Calculated properties

Task: estimate the r2SCAN result for Hf4AlGeN2 (space group P-6m2, no. 187).
Answer: Vzz at the Al nucleus -4.47 ×10²¹ V/m², η of the EFG at Al 0.00, magnitude of the Al quadrupole coupling constant 15.9 MHz, highest Al NQR frequency 4.76 MHz, Vzz at the Ge nucleus -16.7 ×10²¹ V/m² and η of the EFG at Ge 0.00

Task: estimate the r2SCAN result for calcium zinc aluminum silicide (CaZn2AlSi) (space group Imm2, no. 44).
Answer: number of electrons in occupied 3d states per Zn atom 9.9, occupied Zn 3d band centre relative to EF -7.95 eV, number of electrons in occupied 3p states per Al atom 2.9, occupied Al 3p band centre relative to EF -3.87 eV, number of electrons in occupied 3p states per Si atom 3.8 and occupied Si 3p band centre relative to EF -3.36 eV

Q: What does r2SCAN+rVV10 give for HfGeSe3 (space group Pnma, no. 62)?
A: The energy separation between the two highest valence bands is 0.00 eV.

Task: estimate the r2SCAN result for Sc3Ni7Ga2 (space group R-3m).
Answer: Sc 3d projected DOS at the Fermi level (states/eV per Sc atom) 0.58, Ni 3d projected DOS at the Fermi level (states/eV per Ni atom) 0.63, Ga 4s projected DOS at the Fermi level (states/eV per Ga atom) 0.038 and Ga 4p projected DOS at the Fermi level (states/eV per Ga atom) 0.33